Compound; Space group; System; Theory; Remark; Result
TbMgNi; Cmcm, orthorhombic; -; r²SCAN; -; "1D u_rms(Tb) at 298 K 0.093 Å; 1D u_rms(Mg) at 298 K 0.122 Å; 1D u_rms(Ni) at 298 K 0.106 Å"
MgS; R3m, rhombohedral; conduction electrons; HSE06 + SOC; -; "highest power factor normalised by the relaxation time at 300 K 2.1 ×10¹⁰ W/(m K² s); highest power factor normalised by the relaxation time at 600 K 6.0 ×10¹⁰ W/(m K² s); highest power factor normalised by the relaxation time at 900 K 11 ×10¹⁰ W/(m K² s)"
TaOI2; C2/m, monoclinic; temperature: 600 K; r²SCAN+rVV10; -; "κ_L along a 0.89 W/mK; b-direction phonon thermal conductivity k_ph 11 W/mK; κ_lat (c axis) 6.0 W/mK"
wurtz-stannite AgCd2GaS4; -; -; r²SCAN; -; "average linear thermal expansivity at T = 300 K 6.8 ppm/°C; average linear CTE (300–1000 K) 7.5 ppm/°C; fully quasi-harmonic thermal expansion coefficient at 300 K 7.0 ppm/°C; mean Gruneisen coefficient γ(300 K) 0.77; isochoric temperature derivative of pressure at 300 K 1.2 MPa/K; ZPE-induced relative change in equilibrium volume 0.47 % of volume"
Na5ReO6; C2/m, monoclinic; -; r²SCAN; -; "1D u_rms(Na) at 0 K 0.064 Å; 1D u_rms(Re) at 0 K 0.028 Å; 1D u_rms(O) at 0 K 0.055 Å"
BaNi2(AsO4)2; R-3, rhombohedral; temperature: 600 K; r²SCAN+U; -; "median group speed of heat-carrying modes in the direction of poorest heat conduction 1.5 km/s; median lifetime of heat-carrying phonons along the direction of lowest thermal conductivity 5.0 ps"
Cu2ZnO4; Fd-3m, cubic; -; r²SCAN; -; "phonon free energy F_ph(50 K) 68 meV/atom; phonon free energy F_ph(100 K) 67 meV/atom; phonon free energy F_ph(200 K) 60 meV/atom; phonon free energy F_ph(298 K) 45 meV/atom; phonon free energy F_ph(600 K) -34 meV/atom; phonon free energy F_ph(1000 K) -195 meV/atom"
LaAgMo2O8; I-4, tetragonal; p-type conduction; HSE06 + SOC; The holes are so heavy that they may hop rather than move in bands, which the calculation assumes; "highest power factor normalised by the relaxation time at 300 K 6.2 ×10¹⁰ W/(m K² s); highest power factor normalised by the relaxation time at 600 K 9.2 ×10¹⁰ W/(m K² s); highest power factor normalised by the relaxation time at 900 K 10 ×10¹⁰ W/(m K² s)"